Fe replacing Al in yttrium aluminum nitride (YAl3N4) (No. 8) (ordered compound, not a random alloy, Wyckoff site 2a, 4 × N at d_avg = 1.96 Å) was studied in DFT (r2SCAN), where its local moment on the Fe atom (charge +2, in its PAW sphere) equals 2.58 μB, its local moment on the Fe atom (charge +1, in its PAW sphere) equals 3.31 μB, its local moment on the Fe atom (charge 0, in its PAW sphere) equals 3.83 μB and its local moment on the Fe atom (charge -1, in its PAW sphere) equals 3.40 μB.